DFT results

rev-vdW-DF2 predicts that GeI2 (R-3m) has a heat of formation of -0.65 eV/atom. In experiments on GeI2 (P-3m1), the formation enthalpy is -92 kJ/mol, or -0.318 eV/atom (298 K).